Calculations on Ti₂O₃ (C2/m) with HSE06 yield a maximum magnitude of the atomic-sphere moment μ(Ti) of 0.64 μB.
With r2SCAN+U, we obtain for RbBaNpO₄ (I4mm) a n(Rb 4p) per atom summed over filled states of 5.9, a VBM-referenced center of mass of the occupied Rb 4p partial DOS of -10.72 eV, a n(Ba 5p) per atom summed over filled states of 5.9, a VBM-referenced center of mass of the occupied Ba 5p partial DOS of -12.48 eV, a n(Np 6d) per atom summed over filled states of 1.6 and a VBM-referenced center of mass of the occupied Np 6d partial DOS of -3.86 eV.
Calculations on Ag2In2GeS6 (Cc) with r2SCAN shifted to the HSE06 gap yield a long-wavelength index of refraction of 2.41, an electronic part of the relative permittivity (ε_el) of 5.82, a 589 nm refractive index of 2.60, a birefringence in the long-wavelength limit of 0.034, a Δn(589 nm) of 0.047 and a direct absorption onset at α = 1 μm⁻¹ of 2.31 eV.
With r²SCAN, we obtain for AgNpTiO6 (P-31c) a CBM effective mass of 19.00 m₀.